Computed values

- CaYZn$_{2}$Ga$_{2}$ (space group P-3m1): DFT-r2SCAN density of states within about 0.2 eV of the Fermi level 0.379 states/eV per atom
- Ag$_{4}$AuSnSb$_{2}$ (space group P-4m2): rMS-RPBEl density of states within about 0.2 eV of the Fermi level 0.319 states/eV per atom
- CuAl2-type dichromium boride, +2% uniaxial strain along [001]: DFT-PBEsol density of states within about 0.2 eV of the Fermi level 0.852 states/eV per atom, energy relative to the unstrained cell 4.443 meV/atom, uniaxial stress, positive in tension 7.915 GPa
- VMnIrRh (space group Pmmm): optB88-vdW (remark: doubtful) density of states within about 0.2 eV of the Fermi level 0.837 states/eV per atom, mean Fermi velocity 4.231 10⁵ m/s, spin polarisation near the Fermi level -31.69 %, largest spin moment on one atom 2.095 μB
- nickel digermanide (space group C2/m): vdW-DF-C09 density of states within about 0.2 eV of the Fermi level 0.334 states/eV per atom
- WTaMoCo5 (space group Cm), on the lattice of WTaMoRu5: DFT-HSE06 (remark: doubtful) density of states within about 0.2 eV of the Fermi level 0.335 states/eV per atom, spin polarisation near the Fermi level 48.17 %, largest spin moment on one atom 2.310 μB
- MoNiAg$_{2}$Al$_{6}$ (space group Amm2), -3% uniaxial strain along [100]: vdW-DF-cx density of states within about 0.2 eV of the Fermi level 0.362 states/eV per atom
- PdPb (space group Cmcm): DFT-PBEsol density of states within about 0.2 eV of the Fermi level 0.509 states/eV per atom, mean Fermi velocity 8.175 10⁵ m/s, shear modulus (Hill average) 25.67 GPa, Young's modulus (Hill average) 70.89 GPa, elastic constant C11 116.2 GPa, elastic constant C12 91.12 GPa
- MnIr$_{4}$Al$_{5}$ (space group P4/mmm): DFT-PBEsol density of states within about 0.2 eV of the Fermi level 0.319 states/eV per atom, spin polarisation near the Fermi level -62.49 %, largest spin moment on one atom 1.389 μB, magnetocrystalline anisotropy (positive for an easy axis) 0.008 meV/atom, magnetocrystalline anisotropy per volume (positive for an easy axis) 0.100 MJ/m³, orbital moment of the most magnetic element 0.048 μB
- NbAg$_{2}$ (space group P6/mmm), on the lattice of NbCu2: DFT-PBEsol density of states within about 0.2 eV of the Fermi level 0.253 states/eV per atom, mean Fermi velocity 7.184 10⁵ m/s, shear modulus (Hill average) 154.7 GPa, Young's modulus (Hill average) 415.1 GPa, elastic constant C11 737.5 GPa, elastic constant C12 373.9 GPa
- TaNbTi$_{4}$Mo$_{2}$ (space group P-4m2): OFR2 density of states within about 0.2 eV of the Fermi level 1.854 states/eV per atom
- Cr$_{2}$Hf$_{2}$C$_{3}$ (space group R3m), +2% biaxial strain in the (10-10) plane, other dimensions held: DFT-r2SCAN (remark: doubtful: the average over energy may be far from the value at the Fermi level itself, and can even change the other way) density of states within about 0.2 eV of the Fermi level 0.263 states/eV per atom
- TaSnS$_{2}$Se$_{2}$ (space group P-3m1): vdW-DF density of states within about 0.2 eV of the Fermi level 0.399 states/eV per atom
- Zr$_{2}$Ru$_{3}$PdSi$_{2}$Ge (space group Amm2): DFT-HSE06 (remark: doubtful: the average over energy may be far from the value at the Fermi level itself, and can even change the other way) density of states within about 0.2 eV of the Fermi level 0.449 states/eV per atom
- LaFeSi (space group P4/nmm): DFT-HSE06 density of states within about 0.2 eV of the Fermi level 0.760 states/eV per atom
- Ag$_{2}$CuIn$_{2}$ (space group C2/m), +3% biaxial strain in the (010) plane: WC density of states within about 0.2 eV of the Fermi level 0.320 states/eV per atom
- InGeP (space group R3m): DFT-r2SCAN density of states within about 0.2 eV of the Fermi level 0.290 states/eV per atom, mean Fermi velocity 7.970 10⁵ m/s
- NbPd (space group P4/nmm): DFT-r2SCAN density of states within about 0.2 eV of the Fermi level 0.751 states/eV per atom, mean Fermi velocity 3.777 10⁵ m/s, elastic constant C11 221.5 GPa, elastic constant C12 232.8 GPa, elastic constant C13 148.8 GPa, elastic constant C33 278.3 GPa
- LuZr$_{8}$ (space group P6/mmm): v2-sregTM density of states within about 0.2 eV of the Fermi level 0.699 states/eV per atom
- TaCo$_{3}$Al$_{2}$ (space group P4/mmm): DFT (LDA) density of states within about 0.2 eV of the Fermi level 0.500 states/eV per atom
- SrAu2 (space group P6/mmm), on the lattice of BaAu2: LAK density of states within about 0.2 eV of the Fermi level 0.294 states/eV per atom, mean Fermi velocity 8.572 10⁵ m/s
- WTi$_{8}$ (space group I4/mmm), on the lattice of WMo8: DFT-HSE06 density of states within about 0.2 eV of the Fermi level 1.332 states/eV per atom
- Zr$_{2}$CuAs$_{2}$ (space group P6$_{3}$/mmc): DFT (LDA) density of states within about 0.2 eV of the Fermi level 0.501 states/eV per atom
- CaCoGe (space group P4/nmm), at 3 GPa: LAK density of states within about 0.2 eV of the Fermi level 0.510 states/eV per atom
- Ni$_{2}$GeSi (space group Pmc2$_{1}$), +1.6% uniaxial strain along [100], other dimensions held: optB88-vdW (remark: doubtful: the k-mesh, or the interpolation on it, may be too coarse) density of states within about 0.2 eV of the Fermi level 0.294 states/eV per atom
- V$_{2}$CrC$_{6}$ (space group P6/mmm), on the lattice of V2CrB6: DFT (LDA) density of states within about 0.2 eV of the Fermi level 0.893 states/eV per atom, largest spin moment on one atom 0.000 μB
- Fe$_{2}$Pt$_{3}$Cu$_{2}$ (space group C2/m): DFT-HSE06 density of states within about 0.2 eV of the Fermi level 0.399 states/eV per atom, spin polarisation near the Fermi level -35.23 %, largest spin moment on one atom 3.512 μB
- HfPd (space group P4/nmm), +1.5% biaxial strain in the (110) plane: DFT-PBEsol density of states within about 0.2 eV of the Fermi level 0.866 states/eV per atom, energy relative to the unstrained cell 6.629 meV/atom, mean in-plane stress, positive in tension 4.192 GPa
- YRh$_{2}$GaGe (space group P4/nmm): rVV10 density of states within about 0.2 eV of the Fermi level 0.627 states/eV per atom
- Li$_{3}$Tl (space group Fm-3m): DFT-r2SCAN density of states within about 0.2 eV of the Fermi level 0.365 states/eV per atom, mean Fermi velocity 9.149 10⁵ m/s, shear modulus (Hill average) 14.66 GPa, Young's modulus (Hill average) 36.83 GPa, elastic constant C11 32.61 GPa, elastic constant C12 21.46 GPa
- MgFeIr$_{2}$ (space group Fm-3m): DFT (LDA) density of states within about 0.2 eV of the Fermi level 0.593 states/eV per atom, mean Fermi velocity 3.617 10⁵ m/s, spin polarisation near the Fermi level 60.19 %, largest spin moment on one atom 2.976 μB
- NaSn2As2 (space group R-3m): revTPSS density of states within about 0.2 eV of the Fermi level 0.317 states/eV per atom